We ran GGA-PBEsol on the (110) surface of Mg4MnPd5 [P4/mmm] (8.5 Å film) (remark: not the ground state) and found that its surface energy per unit area is 1.39 J m⁻².
When Na3LiH4Se4 [P2] is calculated with r²SCAN, the orientationally averaged electronic relative permittivity εr,∞ is 2.847 and the zero-frequency electronic refractive index (directional average) is 1.687.
We ran r²SCAN on Ni3PtCo [I4mm] and found that its total magnetic moment per atom is 0.87 μB per atom.
We ran LDA on As2Te2S [C2/m] (remark: doubtful: it includes the strain energy of another functional's geometry) and found that its excess enthalpy over a mechanical mixture of C2/m As2Te3 and C2/m As2S3 is 34.37 meV atom⁻¹.
We ran r²SCAN on a neutral Ag-on-Pd antisite defect in Ag3Pd4Te [I4/mmm] (supercell size: 32 atoms) and found that its average outward relaxation of the first-neighbor shell around the defect is 0.023 Å and its max. displacement of host atoms is 0.113 Å.
When the SnSi6C (010) surface [Cm] (thickness t = 9.1 Å) is calculated with TM (remark: doubtful: it includes the strain energy of another functional's geometry), the surface energy per unit area is 1.06 J m⁻².
When the In3PAs2 (10-10) surface [P-3m1] (thickness t = 6.8 Å) is calculated with r²SCAN, the surface energy per unit area is 0.63 J m⁻².
We ran SCAN+rVV10 on AlHf2N [R-3m] and found that its mean density of states in a window of roughly ±0.4 eV centred on EF is 0.338 states/eV per atom.
When Lu2MgGe2 [P4/mbm] is calculated with GGA-PBEsol, the atomic volume is 20.4 Å³ per atom.
We ran PBEsol+D3(BJ) on the (010) surface of ZnTe [Pmmn] (19.8 Å film) and found that its electron affinity is 3.81 eV. Experiment gives ZnTe (cubic, F-43m) an electron affinity of 3.53 eV (298 K).
When Mg3NiPd2Ga3 [P-62m] is calculated with r²SCAN (remark: doubtful), the cell parameter along the c axis is 3.175 Å.
We ran r²SCAN+D3(BJ) on AgSbTe2 (silver antimony telluride) [P-3m1] and found that its mean density of states in a window of roughly ±0.4 eV centred on EF is 0.472 states/eV per atom.
When BaCaAs2 [P-6m2] is calculated with BEEF-vdW, the atomic volume is 32.4 Å³ per atom.
When Co2V3Ta [Fmm2] is calculated with MACE-MPA-0 (machine-learned potential), the E_f is -0.10 eV atom⁻¹.
We ran GGA-PBEsol on CuSrAs [P-6m2] and found that its elastic stiffness c33 is 102.0 GPa, its elastic stiffness c44 is 33.58 GPa, its ν (Hill average) is 0.234, its longitudinal sound speed in the polycrystalline material is 4.604 km s⁻¹, its polycrystalline shear wave velocity is 2.713 km s⁻¹ and its Debye temperature from elastic constants is 320.4 K.
When the neutral N self-interstitial in Ti5ZrN6 [P4/mmm] (supercell size: 48 atoms) is calculated with r²SCAN, the mean density of states in a window of roughly ±0.4 eV centred on EF is 0.386 states/eV per atom.
We ran r²SCAN on the Ni2Pt3Co (010) surface [Cmmm] (thickness t = 11.4 Å) (remark: doubtful: it includes the strain energy of another functional's geometry) and found that its surface energy per unit area is 2.20 J m⁻².
We ran GGA-PBEsol on AlCr5 [Cmmm] (remark: doubtful: the moment doesn't fit the electron count, so bands are partly filled on this k-mesh) and found that its mean density of states in a window of roughly ±0.4 eV centred on EF is 0.640 states/eV per atom, its degree of spin polarisation around EF is 11.21 % and its largest single-site spin moment (m_max) is 1.533 μB.
When the (110) surface of WO2 (tungsten dioxide) [Fm-3m] (thickness t = 13.8 Å) is calculated with HSE (remark: doubtful: it includes the strain energy of another functional's geometry), the surface energy per unit area is 0.21 J m⁻².
When the neutral Sb self-interstitial in ordered In0.625Al0.375Sb [Cm] (vs. pure elements, 48 atoms/cell) is calculated with HSE (remark: doubtful: it includes the strain energy of another functional's geometry), the formation energy E_f is 2.64 eV.
When the (100) surface of CuIn [I4/m] (4.7 Å film) is calculated with HISS, the mean density of states in a window of roughly ±0.2 eV centred on EF is 0.351 states/eV per atom.
We ran vdW-DF-C09 on the PdRb2F3Br (110) surface [Amm2] (thickness t = 5.4 Å) (remark: doubtful: the cells may differ in a second way, such as a distortion that only some of them made, so their differences needn't come from the stated change) and found that its valence band maximum below the vacuum level is 4.69 eV.
When a nanosheet of AlNaP2Se6 is calculated with GGA-PBEsol, the valence band maximum below the vacuum level is 6.15 eV.
When the Al3InP3As (010) surface [Cm] (thickness t = 6.0 Å) is calculated with r²SCAN+D3(BJ)-ATM, the valence band maximum below the vacuum level is 5.65 eV.
When a neutral Pd vacancy (site 3 of 5) in In3AuPd12 [P4/mmm] (supercell size: 32 atoms) is calculated with r²SCAN+SOC, the mean density of states in a window of roughly ±0.4 eV centred on EF is 0.738 states/eV per atom.
When P-site Si in ADP (H6PNO4) [I-42d] (1 in every 4 substituted) is calculated with r²SCAN, the total magnetization of the cell is 1 μB.
We ran LDA on K-site Ca (14-fold site) in PdK5O2I [P4/mmm] (1 in every 20 substituted) and found that its computed widest DOS gap near the Fermi level EF is 0.428 eV and its computed energy gap between occupied and unoccupied states is 0.000 eV.
We ran MACE-MPA-0 (machine-learned potential) on the TiZr2N (100) surface [Immm] (thickness t = 6.6 Å) and found that its surface energy per unit area is 1.93 J m⁻².
We ran HSE on Sn-site Bi (site 2 of 5) in Sn5Ge8Si [Cm] (1 in every 15 substituted) and found that its computed energy gap between occupied and unoccupied states is 0.000 eV.
We ran HSE on Te-site P (site 1 of 7) in ordered CdSe0.125Te0.875 [P3m1] (1 in every 21 substituted) (remark: doubtful) and found that its computed widest DOS gap near the Fermi level EF is 1.282 eV.
When a (110)-oriented slab of Mg3CaSr2 (ca. 9 Å thick, in the ordered crystal's own setting) is calculated with EV93, the mean density of states in a window of roughly ±0.2 eV centred on EF is 1.014 states/eV per atom.
We ran LDA on the (100) surface of Cs2NiH4 [I4/mmm] (12.2 Å film) and found that its electron affinity is 1.70 eV.